## intermetallic Mg$_2$CuAu$_4$In in R$\bar{3}$m
r2SCAN results
absorption cross section per unit volume of a small sphere in water from 400 to 700 nm: 13 μm²/μm³
absorption cross section per unit volume of a small sphere in water from 700 to 1350 nm: 2.8 μm²/μm³

## Na2SrMnBr6 in R3
HSE06 results
calculated minimum vertical gap between the valence and conduction bands: 5.07 eV

## lanthanum palladium hydride (LaPd$_2$H$_3$) in Cc
r2SCAN results
atomic volume: 13.2 Å^3/atom

## zinc-blende MgSe in F-43m
HSE06 results
calculated bandgap energy: 3.67 eV
expt.: band gap 4.0 eV (zincblende)

## intermetallic Y$_2$AgGa$_9$ in P4/mmm
r2SCAN results
Ga 4p orbital occupancy per atom: 2.0
mean energy of the filled gallium 4p states measured from the Fermi level: -3.70 eV

## scandium chromium fluoride (ScCrF$_6$) in Fm$\bar{3}$m
r2SCAN+U results
shear modulus G: 50.9 GPa
Young's modulus E: 132 GPa
ν: 0.30
density ρ: 2.92 g/cm³
bulk modulus (K): 110 GPa
universal anisotropy index (5G_V/G$_R$ + K$_V$/K$_R$ − 6): 4.6

## C$_{20}$H$_{14}$F$_4$O$_4$ in P$\bar{1}$
r2SCAN+rVV10 results
convex hull distance ΔE$_{hull}$: 296 meV/atom
E$_{coh}$: 5.17 eV per atom
density ρ: 1.64 g/cm³

## manganese cobalt boride (Mn$_3$CoB$_4$) in Pm
r2SCAN results
Mn 3d orbital occupancy per atom: 5.8
mean energy of the filled manganese 3d states measured from the Fermi level: -2.78 eV
Co 3d orbital occupancy per atom: 7.8
mean energy of the filled cobalt 3d states measured from the Fermi level: -2.57 eV
B 2p orbital occupancy per atom: 2.7
mean energy of the filled boron 2p states measured from the Fermi level: -5.50 eV

## intermetallic Mo$_2$Pd$_3$Pt$_4$ in C2/m
r2SCAN results
remark: metallic, and in good metals electrons carry most of the heat
K/G: 2.37
longitudinal acoustic velocity: 5.06 km s⁻¹
shear sound velocity: 2.63 km s⁻¹
mean sound velocity v$_m$: 2.94 km s⁻¹
T$_{Debye}$: 355 K
κ$_{min}$: 0.94 W m⁻¹ K⁻¹

## rubidium bismuth beryllium fluoride (RbBiBe$_2$F$_8$) in R32
r2SCAN results
E(VB) − E(VB−1): 0.16 eV

## cesium yttrium manganese selenide (CsYMnSe$_3$) in Cmcm
r2SCAN+rVV10 results
convex hull distance ΔE$_{hull}$: 0.0 meV/atom
E$_{coh}$: 4.48 eV per atom
density ρ: 4.71 g/cm³

## BaLaAgTe$_2$Se in Cmcm
r2SCAN+rVV10 results
band center ε_4f − E$_{VBM}$ of occupied La states: -1.08 eV
Te 5s orbital occupancy per atom: 1.8
band center ε_5s − E$_{VBM}$ of occupied Te states: -10.15 eV
Te 5p orbital occupancy per atom: 4.9
band center ε_5p − E$_{VBM}$ of occupied Te states: -1.65 eV
Se 4p orbital occupancy per atom: 4.9

## C$_{27}$H$_{34}$N$_6$RuSi$_3$ in R3
r2SCAN+rVV10 results
average QTAIM atomic volume of N: 12.9 Å³
average QTAIM atomic volume of H: 7.2 Å³
average QTAIM atomic volume of Ru: 17.7 Å³
average QTAIM atomic volume of Si: 7.1 Å³
average QTAIM atomic volume of C: 11.4 Å³

## intermetallic HfAuZn$_2$ in Cmcm
r2SCAN results
imaginary part of the dielectric constant due to interband transitions at 3 eV: 14
imaginary part of the dielectric constant due to interband transitions at 5 eV: 10

## intermetallic VW$_2$Mo in F$\bar{4}$3m
r2SCAN results
remark: metallic, and in good metals electrons carry most of the heat
Wiedemann–Franz electronic thermal conductivity at 300 K: 170 W m⁻¹ K⁻¹
K/G: 2.31
longitudinal acoustic velocity: 5.59 km s⁻¹
shear sound velocity: 2.93 km s⁻¹
mean sound velocity v$_m$: 3.27 km s⁻¹
T$_{Debye}$: 394 K
κ$_{min}$: 1.0 W m⁻¹ K⁻¹

## ZrNbIn2 in P4/mmm
r2SCAN results
zz component of the Zr electric-field-gradient tensor in its principal axis system: 6.61 ×10²¹ V/m²
η$_Q$(Zr): 0.00
absolute value of eQV_zz/h at the zirconium nucleus: 28.1 MHz
highest-frequency Zr NQR line: 8.43 MHz
zz component of the Nb electric-field-gradient tensor in its principal axis system: 5.54 ×10²¹ V/m²
η$_Q$(Nb): 0.00

## lithium neptunium sulfide (Li$_3$NpS$_3$) in R$\bar{3}$
r2SCAN results
convex hull distance ΔE$_{hull}$: 34 meV/atom
E$_{coh}$: 4.28 eV per atom
density ρ: 4.12 g/cm³
E$_{form}$ (SOC): -1.686 eV per atom

## C4H12N2O10P2V2 in P21/c
HSE06 results
calculated bandgap energy: 3.94 eV

## potassium beryllium phosphide (KBeP) in Pnma
r2SCAN results
shear modulus G: 15.6 GPa
Young's modulus E: 39.9 GPa
ν: 0.28
density ρ: 1.93 g/cm³
bulk modulus (K): 27.2 GPa
universal anisotropy index (5G_V/G$_R$ + K$_V$/K$_R$ − 6): 5.7

## MoP$_3$O$_9$ in Cc
r2SCAN+U results
K/G: 1.50
longitudinal acoustic velocity: 5.58 km s⁻¹
shear sound velocity: 3.31 km s⁻¹
mean sound velocity v$_m$: 3.67 km s⁻¹
T$_{Debye}$: 461 K
κ$_{min}$: 1.2 W m⁻¹ K⁻¹

## palladium telluride (PdTe$_2$) in Pa$\bar{3}$
r2SCAN results
Pd 4d partial density of states at the Fermi level per eV per Pd atom: 0.32
Te 5s partial density of states at the Fermi level per eV per Te atom: 0.026
Te 5p partial density of states at the Fermi level per eV per Te atom: 0.42

## intermetallic Zr$_2$RhIn in P4/mmm
r2SCAN results
zz component of the In electric-field-gradient tensor in its principal axis system: -13.4 ×10²¹ V/m²
η$_Q$(In): 0.00
absolute value of eQV_zz/h at the indium nucleus: 250 MHz
highest-frequency In NQR line: 41.6 MHz

## Sc2HfSe4 in Cmmm
r2SCAN results
second-order elastic constant C$_{11}$: 112 GPa
second-order elastic constant C$_{12}$: 26.1 GPa
second-order elastic constant C$_{13}$: 52.5 GPa
second-order elastic constant C$_{22}$: 163 GPa
second-order elastic constant C$_{23}$: 17.2 GPa
second-order elastic constant C$_{33}$: 142 GPa

## CsGeAsTe$_3$ in P2$_1$/m
r2SCAN+rVV10 results
average partial charge on cesium by Bader partitioning: 0.76 e
average partial charge on germanium by Bader partitioning: 0.30 e
average partial charge on arsenic by Bader partitioning: 0.31 e
average partial charge on tellurium by Bader partitioning: -0.46 e

## C$_{11}$H$_{10}$Cl$_2$N$_4$OZn in Fdd2
r2SCAN+rVV10 results
N 2p orbital occupancy per atom: 3.8
band center ε_2p − E$_{VBM}$ of occupied N states: -5.17 eV
H 1s orbital occupancy per atom: 0.7
band center ε_1s − E$_{VBM}$ of occupied H states: -6.19 eV
Cl 3p orbital occupancy per atom: 5.7
band center ε_3p − E$_{VBM}$ of occupied Cl states: -1.62 eV

## Sr$_6$Bi$_2$NS in Fm$\bar{3}$m
r2SCAN+rVV10 results
imaginary part of the dielectric constant due to interband transitions at 0.5 eV: 9.6
imaginary part of the dielectric constant due to interband transitions at 0.75 eV: 6.3
imaginary part of the dielectric constant due to interband transitions at 1 eV: 6.6
imaginary part of the dielectric constant due to interband transitions at 1.25 eV: 1.9
imaginary part of the dielectric constant due to interband transitions at 1.5 eV: 0.94
imaginary part of the dielectric constant due to interband transitions at 2 eV: 0.96

## calcium cobalt iridium germanide (Ca$_2$CoIr$_3$Ge$_4$) in P$\bar{4}$m2
r2SCAN results
absolute value of eQV_zz/h at the cobalt nucleus: 41.9 MHz
highest-frequency Co NQR line: 8.98 MHz

## BiMoO$_4$Cl in C2/m
r2SCAN shifted to the HSE06 gap with spin–orbit coupling results
E$_{onset}$ (direct absorption, α = 1/μm): 4.04 eV
calculated absorption onset relative to the band gap: 0.16 eV
E$_{onset}$ (direct absorption, α = 10/μm): 4.24 eV
direct optical absorption coefficient α at λ = 589 nm: 0.00 per μm
ideal solar cell efficiency η (thickness L = 0.5 μm, direct absorption): 0.0 %

## SrGe$_2$F$_{11}$ in Ima2
r2SCAN results
CBM effective mass: 8.40 mₑ

## intermetallic Mn$_2$NiPt$_6$ in Fmmm
r2SCAN results
second-order elastic constant C$_{11}$: 303 GPa
second-order elastic constant C$_{12}$: 166 GPa
second-order elastic constant C$_{13}$: 197 GPa
second-order elastic constant C$_{22}$: 287 GPa
second-order elastic constant C$_{23}$: 167 GPa
second-order elastic constant C$_{33}$: 306 GPa

## intermetallic Ca$_2$MgSn in P4/mmm
r2SCAN results
ρλ product along the least favorable axis: 53.8 ×10⁻¹⁶ Ω m²

## ReO$_2$F$_3$ in P2$_1$/c
r2SCAN+rVV10 shifted to the HSE06 gap results
refractive index along the a axis at 589 nm: 1.81
n(589 nm, E ⊥ ab): 1.89
refractive index along the b axis at 589 nm: 2.05